Computed values

According to LDA, Pd5CuP2As2 [Fmm2] (remark: doubtful: it includes the strain energy of another functional's geometry) has an enthalpy of mixing ΔH_mix from the Pmm2 end members Cu3PAs and Pd3PAs of 13.77 meV/atom.

At the LDA level, PdCu5P2As2 [Fmm2] (remark: doubtful: it includes the strain energy of another functional's geometry) shows an enthalpy of mixing ΔH_mix from the Pmm2 end members Cu3PAs and Pd3PAs of 23.08 meV/atom.